Task: estimate the PBEsol result for rhombohedral W3Fe (space group R-3m).
Answer: cell volume per atom 14.7 A^3/atom

Q: What does PBE give for Mg4ZrN4 (space group P-43m)?
A: The cell volume per atom is 13.4 A^3/atom.